DFT results

[DFT-r2SCAN] PbHgMoO5 (C2/c): calculated band gap Eg = 2.8 eV
[DFT-r2SCAN] BaGaSnH (P3m1): cell volume per atom = 24 Å^3/atom